First-principles data

Ru (0001), bare, reaction Hf(NEtMe)4 → C12H31HfN4* + H* (by C-H scission; Hf(NEtMe)4 = tetrakis(ethylmethylamido)hafnium) at a full inhibitor layer of aniline (bound by aniline → C6H6N* + ½ H2; 1.9 per nm²), lateral cell area: 1.57 nm² by r2SCAN+rVV10 → Bader charge of the reacting Ru atom at the transition state 0.05 e, Bader charge of the reacting C atom at the transition state 0.32 e, Bader charge of the reacting H atom at the transition state -0.12 e